Calculated properties

a reaction intermediate of RhCl(CO)2 + AlH(CH3)2 → RhH(CO)2 + Al(CH3)2Cl (ligand exchange, gas phase) (singlet state, after bond formation but before bond cleavage) was studied in r2SCAN-D4//ωB97X-D3(BJ) (remark: not checked against measurements), where its enthalpy change from the free reactants at 298 K equals -243.0 kJ mol⁻¹.